First-principles data

SOGGA run on ScCsS₂(11-20) [P6₃/mmc, #194], d_slab = 7.7 Å (remark: doubtful: it includes the strain energy of another functional's geometry) finished: γ_surf = 0.4 J/m^2
PET-MAD-S 1.6 (machine-learned potential) run on TaZr₄N₄(001) [I4/m, #87], d_slab = 9.2 Å finished: γ_surf = 1.7 J/m^2
EAM (force field) run on Zr2Cu [I4/mmm], (110) surface, 9.0 Å film finished: γ_surf = 1.3 J/m^2
SevenNet-0 (machine-learned potential) run on BiNa₃O₄(010) [P2/c, #13], d_slab = 13.4 Å finished: γ_surf = 0.6 J/m^2
EAM (force field) run on CuPd₃Fe(100) [Cmcm, #63], d_slab = 5.8 Å finished: γ_surf = 1.7 J/m^2
r2SCAN+rVV10 run on IrCo [Pnma], (100) surface, 9.1 Å film (remark: doubtful: it includes the strain energy of another functional's geometry) finished: γ_surf = 2.9 J/m^2
r2SCAN+D4 run on ZnNaKO₂(010) [C2/c, #15], d_slab = 9.6 Å finished: γ_surf = 0.8 J/m^2
r2SCAN+SOC run on SnCa₂Ba(110) [Cmcm, #63], d_slab = 9.5 Å (remark: doubtful: it includes the strain energy of another functional's geometry) finished: γ_surf = 0.7 J/m^2